Computed values

a-GaZnO (Ga:Zn = 2:1), O atom (bonded to 3 Ga; 3.52 Å from the defect) at an O vacancy (charge +2; the missing O was bonded to 2 Ga and 1 Zn; nearest metals Ga at 1.9 Å, Ga at 2.1 Å, Zn at 2.5 Å, Ga at 3.4 Å and Ga at 3.5 Å)
functional: r²SCAN
remark: such values missed their lab check; a learned potential made the glass
¹⁷O quadrupole coupling C_Q (eQV_zz/h): 5.25 MHz
quadrupolar asymmetry parameter ηQ: 0.38

hexagonal NbSi2 (No. 180), Sn diffusion by exchange with a vacancy, Si-substitutional, in a pair with V_Si, rich limits at Δμi = 0 or zero vacancy formation energy, whichever is reached first, without other compounds
functional: PBEsol on r2SCAN geometries
remark: the same calculation in r2SCAN missed its lab check; diffusion in real samples may be far faster
Ea for diffusion, equilibrium cv, Nb-rich: 2.37 eV
Ea for diffusion, equilibrium cv, Si-rich: 3.36 eV

single Ag atom adsorbed on Nb(110)
functional: RPBE
remark: the same calculation in r2SCAN+rVV10 missed its lab check on barriers
activation energy for adatom hopping along the easiest direction: 0.200 eV

a-InGaZnO4 model prepared by cooling at 3 K/ps, O atom (neighbours Zn at 1.96 Å (which has 5 O), Zn at 1.99 Å (4 O), Zn at 2.00 Å (4 O), In at 2.21 Å (6 O)), pristine, quenched model 6, 1 eV broadening, energies calibrated against the measured ZnO peak
functional: r2SCAN with half a core hole
remark: not checked against measurements; a learned potential made the glass
maximum cross-section σ_max of the 1st of 3 O K-edge absorption peaks: 1.01 Mb
σ_abs at O K-edge peak 2 of 3: 0.90 Mb
O K-edge XAS peak height (absolute cross section, 3rd of 3 peaks): 0.93 Mb